When the (10-11) surface of BaSi2 [P6/mmm, hexagonal] (8.7 Å thick film) is calculated with HSE06, the calculated E_gap is 0.0 eV. As measured, bulk BaSi2 (phase not stated) has a band gap of 1.3 eV (approximate value).

When neutral interstitial B (B_i) in Ca3Pd2 [R-3, rhombohedral] (30 atoms/cell) is calculated with HISS, the electronic density of states near the Fermi level (within about 0.4 eV) is 0.363 states/eV per atom.

We ran r2SCAN+SOC on a neutral Nb vacancy (V_Nb) (site 2 of 6) in Nb14RuPt [Cmmm, orthorhombic] (32 atoms/cell) and found that its electronic density of states near the Fermi level (within about 0.4 eV) is 0.895 states/eV per atom.

We ran GGA-PBEsol on the (100) surface of SrPdMnGe2 [I-4m2, tetragonal] (6.4 Å thick film) and found that its average nearest-neighbor distance is 2.588 angstrom, its film thickness t from the outermost nuclear positions is 4.411 angstrom and its minimum interatomic distance is 2.407 angstrom.

We ran r²SCAN on the (101) surface of Co5Ga4Al [P4/mmm, tetragonal] (8.3 Å thick film) (remark: doubtful: the cell isn't fully relaxed) and found that its net magnetic moment μ is 0.3 μ_B/atom.

When Ti12HfIn3 [Imm2, orthorhombic] is calculated with r²SCAN, the electronic density of states near the Fermi level (within about 0.4 eV) is 1.088 states/eV per atom and the energy relative to the composition-weighted average of Ti3In and Ti3Hf in their P63/mmc forms is 16.12 meV per atom.

We ran vdW-DF3-opt2 on the (311) surface of Pd2Si [Fm-3m] (11.9 Å film) and found that its E_vac − EF is 4.8 eV. Measurements on Pd2Si (P-62m) find a work function of 5.1 eV.

We ran GGA-PBEsol on a neutral Hf self-interstitial (Hf_i) in TlCuHfSe3 [Cmcm, orthorhombic] (36 atoms/cell) and found that its calculated widest DOS gap near the Fermi level EF is 0.486 eV and its calculated HOMO-LUMO gap is 0.000 eV.